Calculated properties

Task: estimate the r²SCAN+rVV10 result for the band of the antisymmetric C-H stretch of CH3 bonded to N (the higher in wavenumber of 2 such; 5 modes per cell) at the reacting site after the step Mg-O-H* + Hf(NMe2)4 → Mg-O-Hf(NMe2)3* + HNMe2 (earlier: MgCp2 binds at O-H and loses Cp as CpH, then H2O replaces the grafted group's Cp with OH, releasing CpH) on hydroxylated α-cristobalite SiO2(101) (single silanols, 4.9 OH/nm²) (slab model with a cell area of 1.6 nm²) (remark: such values missed their lab check in r2SCAN+rVV10; the product may have lower forms).
Answer: harmonic frequency ω of the band's lowest-frequency mode 3050 cm-1 and harmonic wave number of the uppermost mode in the band 3083 cm-1

Task: estimate the r²SCAN+rVV10 result for the band of the C-H stretch of CH2 bonded to C and N (mixed with the symmetric C-H stretch of CH3 bonded to N; the lower in wavenumber of 2 such; 2 modes per cell) at the reacting site before the step N-Hf(NH2)(NEtMe)2* + NH3 → N-Hf(NH2)2(NEtMe)* + HNEtMe (earlier: Hf(NEtMe)4 binds at N-H and loses NEtMe as HNEtMe, then NH3 replaces the grafted group's NEtMe with NH2, releasing HNEtMe) on β-Si3N4(0001) with 6.0 NH2 and 6.0 NH per nm² (1.5 nm² cell) (remark: such values missed their lab check in r2SCAN+rVV10).
Answer: harmonic frequency ω of the band's lowest-frequency mode 2904 cm-1 and harmonic wave number of the uppermost mode in the band 2912 cm-1